Calculated properties

InTe (space group R-3m), -1.6% biaxial strain in the (0001) plane by r2SCAN+rVV10 → energy relative to the unstrained cell 4.098 meV/atom, mean in-plane stress, positive in tension -1.102 GPa
Ba6Se3TeS2 (space group C2/m), -3% biaxial strain in the (001) plane by r²SCAN → energy relative to the unstrained cell 17.46 meV/atom, mean in-plane stress, positive in tension -2.651 GPa
Mg4Zn3O7 (space group I4/mmm), -4.5% biaxial strain in the (001) plane, other dimensions held by PBEsol → energy relative to the unstrained cell 57.93 meV/atom, mean in-plane stress, positive in tension -24.31 GPa
LaCoH6 (space group R-3m), -1.5% biaxial strain in the (0001) plane, other dimensions held by PBEsol → energy relative to the unstrained cell 2.696 meV/atom, mean in-plane stress, positive in tension -3.325 GPa
AsSeCl (space group P3m1), +3% biaxial strain in the (0001) plane, other dimensions held by r2SCAN+D3(BJ) → energy relative to the unstrained cell 14.71 meV/atom, mean in-plane stress, positive in tension 3.070 GPa
BaSr3Ni4Si4 (space group I4mm), +2.25% biaxial strain in the (100) plane by r²SCAN (remark: doubtful) → energy relative to the unstrained cell 4.801 meV/atom
Ba3NiO4 (space group R-3c), +2.4% uniaxial strain along [11-20], other dimensions held by rigid-ion Morse (force field) → energy relative to the unstrained cell 3.503 meV/atom, uniaxial stress, positive in tension 2.371 GPa
BaAsF (space group Cmcm), +2% biaxial strain in the (001) plane, other dimensions held by r2SCAN+SOC → energy relative to the unstrained cell 6.389 meV/atom, mean in-plane stress, positive in tension 2.032 GPa
Si (space group Ia-3), -1% biaxial strain in the (001) plane by r²SCAN → energy relative to the unstrained cell 2.615 meV/atom, mean in-plane stress, positive in tension -2.333 GPa
Be2Cd2ZnHgS6 (space group Cm), +2.25% shear strain between [100] and [010] by r2SCAN+SOC → energy relative to the unstrained cell 0.564 meV/atom, shear stress 0.391 GPa
CaPb2SnTe4 (space group P4/mmm), -2.4% biaxial strain in the (001) plane by MACE-MPA-0 (machine-learned potential) → energy relative to the unstrained cell 13.16 meV/atom, mean in-plane stress, positive in tension -2.733 GPa
GaAl2As3 (space group I-4m2), +2% uniaxial strain along [001], other dimensions held by r²SCAN → energy relative to the unstrained cell 3.279 meV/atom, uniaxial stress, positive in tension 2.300 GPa
NiAs-type ScTe (space group P63/mmc), +1% biaxial strain in the (11-20) plane by MACE-MPA-0 (machine-learned potential) → energy relative to the unstrained cell 1.744 meV/atom, mean in-plane stress, positive in tension 1.069 GPa
ilmenite-type MgGeO3 (space group R-3), +1% uniaxial strain along [0001], other dimensions held by r²SCAN → energy relative to the unstrained cell 0.761 meV/atom, uniaxial stress, positive in tension 3.073 GPa
AgCuF6 (space group P312), +1.2% shear strain between [11-20] and [1-100] by PET-OMat-S (machine-learned potential) → energy relative to the unstrained cell 0.132 meV/atom, shear stress 0.283 GPa
GeS2 (space group I-42d), +2.4% biaxial strain in the (110) plane by PBEsol → energy relative to the unstrained cell 3.487 meV/atom, mean in-plane stress, positive in tension 0.978 GPa
Mg2CuAlSe4 (space group I-42m), +1.5% biaxial strain in the (100) plane by r²SCAN → energy relative to the unstrained cell 2.046 meV/atom, mean in-plane stress, positive in tension 0.903 GPa
chalcostibite CuSbS2 (space group Pnma), +3% uniaxial strain along [100], other dimensions held by PET-MAD-S 1.6 (machine-learned potential) → energy relative to the unstrained cell 5.593 meV/atom, uniaxial stress, positive in tension 2.792 GPa
InAlPAs (space group R3m), +2% biaxial strain in the (0001) plane by PBEsol → energy relative to the unstrained cell 8.376 meV/atom, mean in-plane stress, positive in tension 2.781 GPa
SiO2 (space group I-42d), +3% uniaxial strain along [110], other dimensions held by r²SCAN → energy relative to the unstrained cell 2.309 meV/atom, uniaxial stress, positive in tension 1.665 GPa
K2TlVSe4 (space group I-42m), +1% uniaxial strain along [001] by r²SCAN → energy relative to the unstrained cell 0.476 meV/atom, uniaxial stress, positive in tension 0.492 GPa
ZnGa4P4S (space group R3m), +1.5% biaxial strain in the (11-20) plane by PBEsol → energy relative to the unstrained cell 4.882 meV/atom, mean in-plane stress, positive in tension 2.568 GPa
GaAlB2N4 (space group Amm2), +0.8% biaxial strain in the (001) plane by PBEsol → energy relative to the unstrained cell 1.440 meV/atom, mean in-plane stress, positive in tension 3.704 GPa
AgCuHgSnS4 (space group I-4), +1.5% biaxial strain in the (100) plane, other dimensions held by r²SCAN → energy relative to the unstrained cell 4.138 meV/atom, mean in-plane stress, positive in tension 1.866 GPa
Mg2SnSiN4 (space group I-42m), -4.5% uniaxial strain along [100], other dimensions held by r²SCAN → energy relative to the unstrained cell 17.61 meV/atom, uniaxial stress, positive in tension -10.46 GPa
CsAuF6 (space group R-3m), +1% biaxial strain in the (0001) plane by PBEsol+D3(BJ) → energy relative to the unstrained cell 0.004 meV/atom, mean in-plane stress, positive in tension 0.420 GPa
PbCd3Se3Te (space group Pmm2), +3% biaxial strain in the (010) plane by r²SCAN → energy relative to the unstrained cell 9.194 meV/atom, mean in-plane stress, positive in tension 1.536 GPa
VPtGe (space group P21/m), +4.5% biaxial strain in the (100) plane, other dimensions held by PET-OMat-S (machine-learned potential) → energy relative to the unstrained cell 62.40 meV/atom, mean in-plane stress, positive in tension 13.16 GPa
Sr4Au4As3P (space group Imm2), -1% biaxial strain in the (001) plane by r²SCAN → energy relative to the unstrained cell 1.171 meV/atom, mean in-plane stress, positive in tension -0.735 GPa
TaNb5As2P4 (space group Imm2), -2% biaxial strain in the (001) plane by PBEsol → energy relative to the unstrained cell 15.17 meV/atom, mean in-plane stress, positive in tension -7.692 GPa
Rb2AuCuSe2 (space group C2/m), -1% uniaxial strain along [001] by LDA → energy relative to the unstrained cell 0.560 meV/atom, uniaxial stress, positive in tension -0.591 GPa
In5AlAs3Bi3 (space group P3m1), -3% uniaxial strain along [11-20], other dimensions held by r²SCAN → energy relative to the unstrained cell 7.334 meV/atom, uniaxial stress, positive in tension -2.473 GPa